Computed values

We ran HSE06 on pseudobrookite-type Sc₂TiO₅(001) surface (slab thickness = 15.0 Å) and found that its electron affinity (EA) is 3.46 eV. When NaYSSe(112̄0) surface [R3m, rhombohedral] (slab thickness = 8.0 Å) is calculated with r2SCAN, the electron affinity (EA) is 2.52 eV. When CdZrF₆(001) surface [Fm3̄m, cubic] (slab thickness = 16.9 Å) is calculated with GAM, the electron affinity (EA) is 4.01 eV. We ran r2SCAN on NaLiTe(100) surface [P4/nmm, tetragonal] (slab thickness = 13.4 Å) and found that its electron affinity (EA) is 2.18 eV. When HfGeO₄(010) surface [Cmmm, orthorhombic] (slab thickness = 13.3 Å) is calculated with PBEsol, the electron affinity (EA) is 6.02 eV. When LaNbO₄(101) surface [I4₁/a, tetragonal] (slab thickness = 14.6 Å) is calculated with HSE06, the electron affinity (EA) is 0.88 eV. When NaO₂Cl(100) surface [C2/c, monoclinic] (slab thickness = 5.8 Å) is calculated with TASK, the electron affinity (EA) is 0.91 eV. When the (100) surface of Cd4HgS4Te [Imm2] (8.5 Å film) is calculated with PBEsol, the electron affinity (EA) is 4.42 eV. When a sheet of AcFBrI [R3m] (1 layer) is calculated with r²SCAN+D3(BJ)+SOC (remark: doubtful), the electron affinity (EA) is 2.80 eV. When Sr₃Cr₂O₈(100) surface [C2, monoclinic] (slab thickness = 8.6 Å) is calculated with r2SCAN, the electron affinity (EA) is 3.91 eV. We ran HSE06 on tin incorporated on the lead sublattice (SnPb) in a sheet of PbI₂ (substitution level 1/12) and found that its electron affinity (EA) is 3.72 eV. We ran r2SCAN on a (001) film of SrCo4Ge6 (about 8 Å thick (on the ordered crystal's own axes), with Si for the outermost Ge) and found that its electron affinity (EA) is 4.24 eV. When HfS(110) surface [I4₁md, tetragonal] (slab thickness = 8.3 Å) is calculated with r²SCAN+D3(BJ), the electron affinity (EA) is 2.76 eV. When InGaWO₆(100) surface [P4̄2₁m, tetragonal] (slab thickness = 7.0 Å) is calculated with HSE06 (remark: doubtful: the cells may differ in a second way, such as a distortion that only some of them made, so their differences needn't come from the stated change), the electron affinity (EA) is 4.72 eV. We ran PBEsol on RaCd₂As₂(112̄0) surface [P3̄m1, trigonal] (slab thickness = 6.8 Å) and found that its electron affinity (EA) is 3.57 eV. When the (010) surface of Ga2Al2NP3 [Cm] (5.5 Å film) is calculated with HSE06, the electron affinity (EA) is 4.48 eV. When a sheet of CaI2 is calculated with r2SCAN, the electron affinity (EA) is 2.66 eV. When the (001) surface of Sc4GaN5 [Immm] (7.8 Å film) is calculated with r2SCAN, the electron affinity (EA) is 2.61 eV. We ran rVV10 on a 2D slab of Sc₂BiSbTe₆ [Pm, monoclinic] (1 layer thick) (remark: doubtful) and found that its electron affinity (EA) is 3.70 eV. When YAuSi(112̄0) surface [P6₃mc, hexagonal] (slab thickness = 4.3 Å) is calculated with r2SCAN, the electron affinity (EA) is 3.89 eV. When the (110) surface of SnPtO4 [I41md] (9.3 Å film) is calculated with PBEsol, the electron affinity (EA) is 6.31 eV. We ran LDA on a thin (110)-oriented layer of SrCaSn (~11 Å thick) and found that its electron affinity (EA) is 3.03 eV. When NaPSe₃(110) surface [C2/m, monoclinic] (slab thickness = 12.0 Å) is calculated with revTPSS, the electron affinity (EA) is 4.06 eV. When a 2D slab of LiCrBr₄ [P2/m, monoclinic] (N = 3 layers) is calculated with vdW-DF-C09, the electron affinity (EA) is 5.23 eV.